Calculated properties

1. a shorted capacitor of tetragonal (P4mm) PbTiO3 (001) between Co-ended CoAl(001) electrodes, 16 cation planes thick, ending in TiO2 below and PbO above, CsCl-type CoAl strained to fit the film, abrupt single-domain model, polarized away from the top interface, planes counted from the interface that the polarization points away from: r2SCAN+rVV10 (remark: not checked against measurements) layer-averaged cation Bader charge (cation layer 7) 1.43 e, layer-averaged cation Bader charge (cation layer 8) 2.30 e, layer-averaged cation Bader charge (cation layer 9) 1.43 e, layer-averaged cation Bader charge (cation layer 10) 2.30 e, layer-averaged cation Bader charge (cation layer 11) 1.43 e, layer-averaged cation Bader charge (cation layer 12) 2.30 e
2. (0001)-oriented wurtzite ZnO between short-circuited (110)-oriented CoAl electrodes, 8 cation planes thick, CsCl-type CoAl strained to fit the film, single domain, planes counted from the interface that the polarization points away from: r2SCAN+rVV10 (remark: not checked against measurements; an interface reacted) layer-averaged cation Bader charge (cation layer 7) 1.26 e, layer-averaged cation Bader charge (cation layer 8) 0.92 e
3. short-circuited TiN(111)/Hf0.5Zr0.5O2(001)/TiN(111) capacitor with a polar Pca2_1 film and N-terminated electrodes, 8 cation planes thick, ordered alloy, rock-salt TiN strained to fit the film, abrupt single-domain model, polarization counted from cubic fluorite, with 1/2 O added for each outermost cation at its top interface, polarized toward the top interface, planes counted from the interface that the polarization points away from: r2SCAN+rVV10 (remark: not checked against measurements; an electrode reconstructed) layer-averaged cation Bader charge (cation layer 7) 2.67 e, layer-averaged cation Bader charge (cation layer 8) 2.63 e
4. tetragonal (P4mm) PbZr0.5Ti0.5O3(001) sandwiched between short-circuited Al(001) electrodes, 16 cation planes thick, ending in (Zr,Ti)O2 below and PbO above, ordered alloy, fcc Al strained to fit the film, abrupt single-domain model, polarized toward the top interface, planes counted from the interface that the polarization points away from: r2SCAN+rVV10 (remark: not checked against measurements; an electrode reconstructed) layer-averaged cation Bader charge (cation layer 7) 2.45 e, layer-averaged cation Bader charge (cation layer 8) 1.39 e, layer-averaged cation Bader charge (cation layer 9) 2.45 e, layer-averaged cation Bader charge (cation layer 10) 1.39 e, layer-averaged cation Bader charge (cation layer 11) 2.45 e, layer-averaged cation Bader charge (cation layer 12) 1.39 e
5. a shorted capacitor of wurtzite Ga0.67Sc0.33N (0001) between W-ended WN(0001) electrodes, 8 cation planes thick, ordered alloy with zigzag chains of the rarer cation, NiAs-type WN strained to fit the film, single domain, planes counted from the interface that the polarization points away from: r2SCAN+rVV10 (remark: not checked against measurements; an interface reacted) layer-averaged cation Bader charge (cation layer 7) 1.30 e, layer-averaged cation Bader charge (cation layer 8) 0.46 e
6. a shorted capacitor of tetragonal (P4mm) PbZr0.5Ti0.5O3 (001) between Ir(001) electrodes, 17 cation planes thick, ending in PbO, ordered alloy, fcc Ir strained to fit the film, abrupt single-domain model, planes counted from the interface that the polarization points away from: r2SCAN+rVV10 (remark: not checked against measurements) layer-averaged cation Bader charge (cation layer 7) 1.40 e, layer-averaged cation Bader charge (cation layer 8) 2.45 e, layer-averaged cation Bader charge (cation layer 9) 1.40 e, layer-averaged cation Bader charge (cation layer 10) 2.45 e, layer-averaged cation Bader charge (cation layer 11) 1.40 e, layer-averaged cation Bader charge (cation layer 12) 2.45 e
7. ferroelectric Pca2_1 Hf0.5Zr0.5O2(001) film sandwiched between Ag(111) electrodes under short-circuit conditions, 8 cation planes thick, ordered alloy, fcc Ag strained to fit the film, abrupt single-domain model, polarization counted from cubic fluorite, polarized from bottom to top, with one O moved from the film's outermost layer into the electrode at the bottom interface, one per 79 Å², neutral cell, planes counted from the interface that the polarization points away from: r2SCAN+rVV10 (remark: not checked against measurements) layer-averaged cation Bader charge (cation layer 7) 2.67 e, layer-averaged cation Bader charge (cation layer 8) 2.49 e
8. (001)-oriented polar orthorhombic Hf0.5Zr0.5O2 film (space group Pca2_1) between two short-circuited RuAl(110) electrodes, 8 cation planes thick, ordered alloy, CsCl-type RuAl strained to fit the film, abrupt single-domain model, polarization counted from cubic fluorite, with 1/2 O removed and 1/2 N added for each outermost cation at its top interface, polarized toward the top interface, planes counted from the interface that the polarization points away from: r2SCAN+rVV10 (remark: not checked against measurements) layer-averaged cation Bader charge (cation layer 7) 2.66 e, layer-averaged cation Bader charge (cation layer 8) 2.33 e
9. (0001)-oriented wurtzite Al0.67Sc0.33N between shorted (110)-oriented tungsten electrodes, 8 cation planes thick, ordered alloy with zigzag chains of the rarer cation, bcc W strained to fit the film, abrupt single-domain model, with 1 N added for each outermost cation at its top interface, polarized toward the top interface, planes counted from the interface that the polarization points away from: r2SCAN+rVV10 (remark: not checked against measurements) layer-averaged cation Bader charge (cation layer 7) 2.22 e, layer-averaged cation Bader charge (cation layer 8) 2.24 e
10. shorted capacitor of polar (Pca21) ZrO2 (001) on Ti-ended TiN(111) and under Mo(110), 8 cation planes thick, rock-salt TiN and bcc Mo strained to fit the film, abrupt single-domain model, polarization counted from cubic fluorite, polarized away from the top interface, planes counted from the interface that the polarization points away from: r2SCAN+rVV10 (remark: not checked against measurements) layer-averaged cation Bader charge (cation layer 7) 2.64 e, layer-averaged cation Bader charge (cation layer 8) 1.92 e
11. (0001)-oriented wurtzite AlN between short-circuited (110)-oriented WSi2 electrodes, 8 cation planes thick, tetragonal WSi2 strained to fit the film, abrupt single-domain model, polarized from bottom to top, with one N vacancy in the outermost layer at the top interface, one per 75 Å², neutral cell, planes counted from the interface that the polarization points away from: r2SCAN+rVV10 (remark: not checked against measurements; an electrode reconstructed) layer-averaged cation Bader charge (cation layer 7) 2.32 e, layer-averaged cation Bader charge (cation layer 8) 2.10 e
12. a shorted capacitor of wurtzite Al0.67Sc0.33N (0001) between Mo(110) electrodes, 8 cation planes thick, ordered alloy with zigzag chains of the rarer cation, bcc Mo strained to fit the film, abrupt single-domain model, with Nb in place of the metal of the electrode's first plane at its top interface, polarized toward the top interface, planes counted from the interface that the polarization points away from: r2SCAN+rVV10 (remark: not checked against measurements) layer-averaged cation Bader charge (cation layer 7) 2.22 e, layer-averaged cation Bader charge (cation layer 8) 1.90 e